Simulation summary

Mn₂MoO₅ [I4₁/amd, tetragonal] / r²SCAN / magnetization M 0.00 μB per atom
BaCdF₄ [Cmc2₁, orthorhombic] / r²SCAN0 / magnetization M 0.00 μB per atom
RbTlSeO₃ [P-3m1, trigonal] / r²SCAN / magnetization M 0.00 μB per atom
Lu₂Pt₂In [P4/mbm, tetragonal] / r²SCAN / magnetization M 0.00 μB per atom
KAg₂PSe₄ [I-42m, tetragonal] / r²SCAN+rVV10 / magnetization M 0.00 μB per atom
HfZr₂Ir₃Sb₃ [P3m1, trigonal] / r²SCAN / magnetization M 0.00 μB per atom
BaS [Cmcm, orthorhombic] / r²SCAN+rVV10 / magnetization M 0.00 μB per atom
BaPdSc₂Se₆ [C2/m, monoclinic] / r²SCAN+rVV10 / magnetization M 0.00 μB per atom
AgI₂ [P-3m1, trigonal] / r²SCAN+rVV10 / magnetization M 0.00 μB per atom
Li₃TlI₄ [Pmn2₁, orthorhombic] / PBE / magnetization M 0.00 μB per atom
La₅Fe₂B₆ [R-3m, rhombohedral] / r²SCAN / magnetization M 0.00 μB per atom
WAlB MAB phase / r²SCAN / magnetization M 0.00 μB per atom